[ωB97M-V//r2SCAN+rVV10] amorphous HfO2 film surface carrying 6.7 fluorine atoms per nm², ligand transfer F* + GaCl3 → Cl* + GaFCl2, which hands Cl to a top Hf atom (originally bonded to 5 F and 1 O), 1.19 nm² cell (remark: r2SCAN+rVV10 missed its lab check on barriers; a higher saddle may lie on the way; a lower path may exist; a more strongly bound state lies off this path; one patch of a glass that a learned potential made; the barrier may be largely the molecule's release from another site; the surface is metastable, as it has a lower form): highest overall barrier between any state and a later state, with the desorption step counted = 2.18 eV
[r2SCAN+rVV10 on rescaled rev-vdW-DF2 geometries] O penetration into Rh(111), the most weakly bound atom of an adsorbed layer of 14.2 O atoms/nm² (8 per cell), with the others left on the surface, from its most stable site up to 2.15 Å deep to that 2.15 to 4.3 Å deep (remark: not checked against measurements; the slab may have a lower magnetic state): effective barrier for the overall process, ZPE not included = 1.79 eV
[r2SCAN+rVV10] α-AlF3(01-12) at its fivefold-coordinated site, ligand transfer F* + SiCl3(CH3) → Cl* + SiFCl2(CH3), which hands Cl to a top Al atom (originally bonded to 5 F), 1.92 nm² cell (remark: this method missed its lab check on barriers; a more strongly bound state lies off this path; the ligand ends on another atom): highest overall barrier between any state and a later state, with the desorption step counted = 0.69 eV
[r2SCAN+rVV10] fluorinated wurtzite ZnO(10-10) with 11.9 F/nm², ligand transfer F* + Zn(C2H5)2 → C2H5* + ZnF(C2H5), which hands C2H5 to a top Zn atom (originally bonded to 4 F and 1 O), 1.34 nm² cell (remark: this method missed its lab check on barriers; a more strongly bound state lies off this path; its electronic state is in doubt; other bonds change too; the saddle may be that of another motion; the surface is metastable, as it has a lower form): highest overall barrier between any state and a later state, with the desorption step counted = 1.06 eV
[BEEF-vdW on rescaled rev-vdW-DF2 geometries] outward diffusion of O at the Si-terminated ZrSi2(021) surface, axes c < a < b, the most weakly bound atom of an adsorbed layer of 9.8 O atoms/nm² (6 per cell), with the others left on the surface, from its most stable site up to 2.58 Å deep to that on the surface (remark: not checked against measurements; metastable, as a structure with a displaced host atom lies lower; magnetic, but relaxed without spin): effective barrier for the overall process, ZPE not included = 0.29 eV
[HSE06-D3(BJ)//r2SCAN+rVV10] Ge(111) terminated with one F per outermost Ge atom, etch step (*Ge)GeF3 + F(g) → *Ge• + GeF4(g) (F• breaking the last Ge-Ge back bond; once the site has reacted with 2 F2), 1.25 nm² cell (remark: this method missed its lab check on barriers; an adsorbed atom starts beneath the surface; its electronic state is in doubt; no saddle was found; semilocal DFT tends to lower or remove radicals' barriers): highest overall barrier between any state and a later state, with the desorption step counted = 0.37 eV
[r2SCAN+rVV10 on rescaled rev-vdW-DF2 geometries] bulkward diffusion of F at tetragonal-phase MoSi2(110) (Mo/Si termination), the most weakly bound atom of an adsorbed layer of 5.6 F atoms/nm² (3 per cell), with the others left on the surface, from its most stable site on the surface to that 2.15 to 4.3 Å deep (remark: not checked against measurements; a lower route may have been missed; the saddle leads to a state with a displaced host atom): effective barrier for the overall process, ZPE not included = 5.40 eV
[HSE06-D3(BJ)//r2SCAN+rVV10 with a CCSD(T) cluster correction] α-cristobalite SiO2(101) with 4.9 single silanols per nm², etch step (*O)3SiCl + HCl(g) + H2O(g) → (*O)2SiCl2 + *OH + H2O(g) (HCl breaking the Si-O back bond, with H2O as the proton's relay), 1.63 nm² cell (remark: r2SCAN+rVV10 missed its lab check on barriers; a better way to the gas may need less; a higher saddle may lie on the way; a lower path may exist; a proton is already shared or passed in the adsorbed state): maximum energy increase from any state to any later state along the reaction path, counting desorption = 2.31 eV
[RPBE//r2SCAN+rVV10] β-Si3N4(0001) bearing 6.0 NH2 groups and 6.0 NH groups per nm², reaction N-H* + HfCl4 → N-HfCl3* + HCl (first ligand exchange), 1.50 nm² cell (remark: r2SCAN+rVV10 missed its lab check on barriers; a higher saddle may lie on the way; a lower path may exist; the path ends above the lowest product, and the step's own rise may be far lower): energetic span δE, max(Ej − Ei) with state j after state i, desorption included = 1.26 eV